First-principles data

Calculations on V4N [#221] with HSE06 yield a volume of 11.7 Å³/atom. Calculations on Sr2Ag3GaAl4 [P-4m2] with r²SCAN yield a lattice constant a of 4.444 Å and a lattice constant c of 11.01 Å. Calculations on Ba3CoC4 [#2] with PBEsol yield a volume of 19.9 Å³/atom. Calculations on a neutral Fe vacancy (8-fold site) in VFe4Al3 [P4/mmm] (32-atom cell) with r²SCAN (remark: doubtful) yield a density of states within about 0.4 eV of the Fermi level of 0.454 states/eV per atom, a spin polarisation near the Fermi level of -25.17 %, a net spin moment of the cell of 5.595 μB and a largest spin moment on one atom of 2.184 μB. Calculations on TiRu2Pt2Al3 [P4mm] with PBEsol yield a lowest optical phonon at the zone centre (negative if imaginary) of 72.44 cm⁻¹. Calculations on Sc5As4Se [#87] with r²SCAN-L (remark: doubtful: it includes the strain energy of another functional's geometry) yield a formation energy of -1.59 eV/atom. Calculations on Zr2AuC [#11] with HSE12 yield a density of states within about 0.4 eV of the Fermi level of 0.385 states/eV per atom. Calculations on Zr2Ir6B [Fm-3m] with rev-vdW-DF2 yield a density of states within about 0.2 eV of the Fermi level of 0.394 states/eV per atom. Calculations on BaCa3Mg4Bi8 [I4mm] with optPBE-vdW yield an energy of mixing from BaMgBi2 and CaMgBi2 in the P4/nmm structure of 8.967 meV/atom. Calculations on Al substituting for Mg (site 1 of 2) in Mg2La [P63/mmc] (1 in 24) with r²SCAN-L yield a density of states within about 0.4 eV of the Fermi level of 1.047 states/eV per atom. Calculations on moly disilicide [#62] with LDA yield a density of states within about 0.4 eV of the Fermi level of 0.115 states/eV per atom. Calculations on substitutional antimony on the tungsten site (next to 4 S and 2 Se) in a sheet of WSSe (8.33% Sb) with PBEsol yield a work function of 5.08 eV.